| crystal | space group | theory | calculated energy gap [eV] |
|---|---|---|---|
| Al4MgTe7 | C2 | HSEsol | 2.3 |